Calculated properties

Within r²SCAN, a tetragonal AlV₂O₄(001) slab [I4₁/amd, No. 141] (top layer a half layer of Al, then V₂O₄) is found to have an outward displacement of the outermost Al atoms relative to the slab centre of 0.08 Å.

an orthorhombic Hf₃C₂N(010) slab [Immm, No. 71] (top layer Hf₃C₂N, then Hf₃C₂N) was studied in r²SCAN, where its outward displacement of the outermost C atoms relative to the slab centre equals 0.00 Å, its outward displacement of the outermost Hf atoms relative to the slab centre equals -0.11 Å and its outward displacement of the outermost N atoms relative to the slab centre equals -0.04 Å.

Within r2SCAN+U, an orthorhombic CaCoTe₂O₈(111) slab [Cmmm, No. 65] (top layer a half layer of CoO₂, then O) is found to have an outward displacement of the outermost Co atoms relative to the slab centre of -0.51 Å.

Within r²SCAN, a monoclinic Mg₈Ir₂Au(010) slab [C2/m, No. 12] (top layer Mg₈Ir₂Au, then Mg₈Ir₂Au) is found to have an outward displacement of the outermost Ir atoms relative to the slab centre of -0.18 Å and an outward displacement of the outermost Au atoms relative to the slab centre of -0.39 Å.

a zinc-blende BP(110) slab (top layer BP, then BP) was studied in r²SCAN, where its outward displacement of the outermost B atoms relative to the slab centre equals -0.34 Å and its outward displacement of the outermost P atoms relative to the slab centre equals 0.13 Å.

a hexagonal InNbS₂(0001) slab [P6̄m2, No. 187] (top layer a half layer of In, then S) was studied in r²SCAN, where its outward displacement of the outermost In atoms relative to the slab centre equals -0.75 Å.

a rhombohedral ordered Sn₀.₇₅Ge₀.₂₅Te(112̄0) slab [R3m, No. 160] (top layer a half layer of Sn₂Te₂, then SnGeTe₂) was studied in r2SCAN+rVV10, where its outward displacement of the outermost Sn atoms relative to the slab centre equals -0.25 Å and its outward displacement of the outermost Te atoms relative to the slab centre equals -0.29 Å.

a monoclinic Sn₂TeSe₆(201̄) slab [C2/m, No. 12] (top layer 3 Se, then Sn₂Te) was studied in r2SCAN+rVV10, where its outward displacement of the outermost Se atoms relative to the slab centre equals 0.00 Å.

Within r²SCAN, a tetragonal Y₂Pt₂In(110) slab [P4/mbm, No. 127] (top layer a half layer of In, then Y) is found to have an outward displacement of the outermost In atoms relative to the slab centre of -0.13 Å.

a monoclinic Ga₂Al₃O₈(001) slab [C2/m, No. 12] (top layer a half layer of Al, then Ga) was studied in r²SCAN, where its outward displacement of the outermost Al atoms relative to the slab centre equals -0.86 Å.

Within r²SCAN, a Mn5Si3-type Ti₅Si₃(0001) slab (top layer a half layer of Ti, then Ti₃Si₃) is found to have an outward displacement of the outermost Ti atoms relative to the slab centre of -0.07 Å.

a betaI-Li₂CoSiO₄(210) slab (top layer 2 Li, then 2 O) was studied in r2SCAN+U, where its outward displacement of the outermost Li atoms relative to the slab centre equals -0.12 Å.

an orthorhombic CaF₂(100) slab [Pnma, No. 62] (top layer F, then F and 2 Ca) was studied in r²SCAN, where its outward displacement of the outermost F atoms relative to the slab centre equals -0.33 Å.

Within r²SCAN, an orthorhombic La₃SiN₄F(011) slab [Pnma, No. 62] (top layer F, then La) is found to have an outward displacement of the outermost F atoms relative to the slab centre of -0.11 Å.

Within r²SCAN, an orthorhombic Na₂Mg₂FeH₈(100) slab [Pbam, No. 55] (top layer 2 H, then H) is found to have an outward displacement of the outermost H atoms relative to the slab centre of -0.13 Å.

Within r²SCAN, a tetragonal SmRh₂B₂C(112) slab [I4/mmm, No. 139] (top layer B, then SmRh₂C) is found to have an outward displacement of the outermost B atoms relative to the slab centre of -0.38 Å.